Formula & System & Theory & Remark & Result \\
\hline
reaction Ir(MeCp)(cod)* + O* → Ir(cod)* + cyclo[C(CH3)(O)CHCHCHCH]* on Ir(111) precovered with 7.4 O per nm² & 1.61 nm² cell, cod: 1,5-cyclooctadiene & harmonic transition-state theory on rev-vdW-DF2 & this method missed its lab check on clean surfaces' barriers; includes a transfer of charge that depends on the cell, and is probably overstated; the barrier may be too high, as the path starts above the reactants' lowest state; the path may rise further; only an estimate, as no saddle converged; may be too fast, as any rise to the separated fragments isn't counted & log10 of the forward rate constant in s⁻¹ at 200 °C, per site at unit coverages -16.0; log10 of the forward rate constant in s⁻¹ at 300 °C, per site at unit coverages -10.9; log10 of the forward rate constant in s⁻¹ at 400 °C, per site at unit coverages -7.3 \\
the reaction Hf(MeCp)(CH3)* → Hf(MeCp)* + CH3* on Hf/N-terminated HfN(100) & - & harmonic transition-state theory on optB88-vdW//rev-vdW-DF2 & the same calculation in rev-vdW-DF2 missed its lab check on barriers & log10 k_fwd (s⁻¹) at 200 °C -0.1; log10 k_fwd (s⁻¹) at 300 °C 2.2; log10 k_fwd (s⁻¹) at 400 °C 3.7; log10 of the reverse rate constant in s⁻¹ at 300 °C, per site at unit coverages 7.4 \\
reaction Al(CH3CH(CH2)CH3)3Br* + ZrBr3* → Al(CH3CH(CH2)CH3)2Br* + Zr(CH3CH(CH2)CH3)Br3* on Al-terminated D023-ZrAl3(110) & - & harmonic transition-state theory on rev-vdW-DF2 & this method missed its lab check on barriers & log10 of the forward rate constant in s⁻¹ at 200 °C, per site at unit coverages 4.9; log10 of the forward rate constant in s⁻¹ at 300 °C, per site at unit coverages 6.2; log10 of the forward rate constant in s⁻¹ at 400 °C, per site at unit coverages 7.1; log10 of the reverse rate constant in s⁻¹ at 300 °C, per site at unit coverages -0.9 \\
decomposition of adsorbed SiH3N(CH3)2 to adsorbed SiH2N(CH3)2 and adsorbed H on silicon-terminated Mo3Si(110) with 8.9 preadsorbed silicon atoms per square nanometer & supercell area of 1.35 nm² & harmonic transition-state theory on optB88-vdW//rev-vdW-DF2 & the same calculation in rev-vdW-DF2 missed its lab check on clean surfaces' barriers; may be too fast, as any rise to the separated fragments isn't counted & log10 k_fwd (s⁻¹) at 200 °C 7.3; log10 k_fwd (s⁻¹) at 300 °C 8.1; log10 k_fwd (s⁻¹) at 400 °C 8.7; log10 of the reactive sticking coefficient at 300 °C -2.7 \\
SiH3Cl* → SiH2Cl* + H* on I-precovered, Si-terminated TaSi2(10-12) (6.5 I/nm²) & supercell area of 1.53 nm² & harmonic transition-state theory on rev-vdW-DF2 & this method missed its lab check on clean surfaces' barriers; the surface itself rearranges; an adsorbed state may be short-lived; the barrier may be far too high, as the path may not begin at the reactant's lowest pose; the layer rearranges into a higher form than its reference, and a lower one may exist; the search may have missed a lower arrangement of the layer; getting through the layer probably has a higher barrier & log10 k_fwd (s⁻¹) at 200 °C 1.1; log10 k_fwd (s⁻¹) at 300 °C 2.8; log10 k_fwd (s⁻¹) at 400 °C 4.0; log10 of the reverse rate constant in s⁻¹ at 300 °C, per site at unit coverages 11.8 \\
cyclo[C(O)CHCHCHCHCH]_ads → cyclo[CCHCHCHCHCH]_ads + O_ads at the rhodium (100) surface & - & harmonic transition-state theory on optB88-vdW//rev-vdW-DF2 & the same calculation in rev-vdW-DF2 missed its lab check on barriers & log10 k_fwd (s⁻¹) at 200 °C -3.2; log10 k_fwd (s⁻¹) at 300 °C -0.4; log10 k_fwd (s⁻¹) at 400 °C 1.6; log10 of the reverse rate constant in s⁻¹ at 300 °C, per site at unit coverages 4.7 \\
*MoOI2 → *MoOI + *I on Mo5Si3(110) (Si-terminated) & - & harmonic transition-state theory on rev-vdW-DF2 & this method missed its lab check on barriers; the barrier may be too low, as DFT didn't follow the whole path & log10 k_fwd (s⁻¹) at 200 °C 2.5; log10 k_fwd (s⁻¹) at 300 °C 4.4; log10 k_fwd (s⁻¹) at 400 °C 5.7; log10 of the reverse rate constant in s⁻¹ at 300 °C, per site at unit coverages 2.9 \\
reaction ScCp3* + H* → ScCp2* + CpH* on Al/Sc-terminated Al3Sc(111) precovered with 6.9 H per nm² & supercell area of 2.03 nm² & harmonic transition-state theory on rev-vdW-DF2 & this method missed its lab check on clean surfaces' barriers; the surface itself rearranges; the search may have missed a lower arrangement of the layer; a lower path, on which other bonds change too, may exist; only an estimate, as no saddle converged; may be too fast, as any rise to the separated fragments isn't counted & log10 of the forward rate constant in s⁻¹ at 200 °C, per site at unit coverages -7.8; log10 of the forward rate constant in s⁻¹ at 300 °C, per site at unit coverages -4.0; log10 of the forward rate constant in s⁻¹ at 400 °C, per site at unit coverages -1.3 \\
reaction AlH2(acac)* → AlH2* + acac* on Al/Cu-terminated θ-CuAl2(101) & acac: acetylacetonate & harmonic transition-state theory on RPBE//rev-vdW-DF2 & DFT didn't follow the whole path & log10 k_fwd (s⁻¹) at 200 °C 7.1; log10 k_fwd (s⁻¹) at 300 °C 8.3; log10 k_fwd (s⁻¹) at 400 °C 9.2; log10 of the reverse rate constant in s⁻¹ at 300 °C, per site at unit coverages 6.5; log10 of the reactive sticking coefficient at 300 °C -12.4 \\
the reaction Ru(chd)(CO)* → Ru(CO)* + chd* on Al/Ru-terminated RuAl(110) & chd: 1,3-cyclohexadiene & harmonic transition-state theory on RPBE//rev-vdW-DF2 & the saddle has no imaginary mode on a rigid slab; close to its periodic image, so may depend on the cell's size; DFT didn't follow the whole path & log10 k_fwd (s⁻¹) at 200 °C -2.9; log10 k_fwd (s⁻¹) at 300 °C -0.3; log10 k_fwd (s⁻¹) at 400 °C 1.5; log10 of the reverse rate constant in s⁻¹ at 300 °C, per site at unit coverages 6.8 \\
AlH(CH3)I* → Al(CH3)I* + H* on Al/Cu-terminated η2-CuAl(001) (axes b < c < a) & - & harmonic transition-state theory on optB88-vdW//rev-vdW-DF2 & the same calculation in rev-vdW-DF2 missed its lab check on barriers; no saddle was found on the path & log10 k_fwd (s⁻¹) at 200 °C 8.5; log10 k_fwd (s⁻¹) at 300 °C 9.5; log10 k_fwd (s⁻¹) at 400 °C 10.3; log10 of the reverse rate constant in s⁻¹ at 300 °C, per site at unit coverages 11.3; log10 of the reactive sticking coefficient at 300 °C 0.0 \\
reaction MeCpH* → (MeCp)* + H* on Si-terminated ZrSi2(021) (axes c < a < b) & MeCpH: 1-methylcyclopentadiene & harmonic transition-state theory on rev-vdW-DF2 & this method missed its lab check on barriers & log10 k_fwd (s⁻¹) at 200 °C 7.2; log10 k_fwd (s⁻¹) at 300 °C 8.4; log10 k_fwd (s⁻¹) at 400 °C 9.3; log10 of the reverse rate constant in s⁻¹ at 300 °C, per site at unit coverages 5.3; log10 of the reactive sticking coefficient at 300 °C 0.0 \\
reaction Ni(tmeda)Cl2* → Ni(tmeda)Cl* + Cl* on Al-terminated NiAl(100) & tmeda: tetramethylethylenediamine & harmonic transition-state theory on RPBE//rev-vdW-DF2 & may be bound too weakly, as this method favours another spin; it probably has a faster way to split & log10 k_fwd (s⁻¹) at 200 °C 11.8; log10 k_fwd (s⁻¹) at 300 °C 11.9; log10 k_fwd (s⁻¹) at 400 °C 12.0; log10 of the reverse rate constant in s⁻¹ at 300 °C, per site at unit coverages 8.3; log10 of the reactive sticking coefficient at 300 °C 0.0 \\
SiHN(CH3)2* dissociation to SiN(CH3)2* and H* on NiSi(010) with mixed Ni/Si termination (indexed with b < a < c) & - & harmonic transition-state theory on optB88-vdW//rev-vdW-DF2 & the same calculation in rev-vdW-DF2 missed its lab check on barriers & log10 k_fwd (s⁻¹) at 200 °C 7.0; log10 k_fwd (s⁻¹) at 300 °C 8.5; log10 k_fwd (s⁻¹) at 400 °C 9.5; log10 of the reverse rate constant in s⁻¹ at 300 °C, per site at unit coverages 8.2 \\
reaction Ru(C6H6)(chd)* + O* → Ru(chd)* + cyclo[CH(O)CHCHCHCHCH]* on Ru(10-11) & chd: 1,3-cyclohexadiene & harmonic transition-state theory on RPBE//rev-vdW-DF2 & only an estimate, as no saddle converged & log10 of the forward rate constant in s⁻¹ at 200 °C, per site at unit coverages 1.7; log10 of the forward rate constant in s⁻¹ at 300 °C, per site at unit coverages 3.6; log10 of the forward rate constant in s⁻¹ at 400 °C, per site at unit coverages 5.0 \\
Mo(NH3)(PF3)4* dissociation to Mo(NH2)(PF3)4* and H* on the Mo/N termination of β-Mo2N(001) & - & harmonic transition-state theory on rev-vdW-DF2 & this method missed its lab check on barriers & log10 k_fwd (s⁻¹) at 200 °C 7.0; log10 k_fwd (s⁻¹) at 300 °C 7.9; log10 k_fwd (s⁻¹) at 400 °C 8.6; log10 of the reverse rate constant in s⁻¹ at 300 °C, per site at unit coverages -7.8 \\